First-principles data

| Compound | Case | Functional | Ionization potential (IP) [eV] |
|---|---|---|---|
| Sn3S2Se4 | two-dimensional (2D) nanosheet | HSE06 hybrid DFT | 6.6 |